{"compound": "BaS6Ta2", "space_group": "P-31m, #162", "method": "HSE12s", "calculated lowest direct bandgap [eV]": 2.388, "harmonic average of the effective mass of holes over crystal directions [m₀]": 0.656, "Hill shear modulus [GPa]": 13.63, "Young's modulus (Voigt–Reuss–Hill average) [GPa]": 36.91, "second-order elastic constant C11 [GPa]": 95.86, "second-order elastic constant C12 [GPa]": 52.44}
{"compound": "CsRbCd2P2", "space_group": "P4mm", "system": "-1.6% biaxial strain in the (001) plane", "method": "hybrid DFT (HSE06)", "calculated lowest direct bandgap [eV]": 1.174, "strain energy Es [meV per atom]": 3.088, "⟨σ∥⟩ (tension positive) [GPa]": -1.067}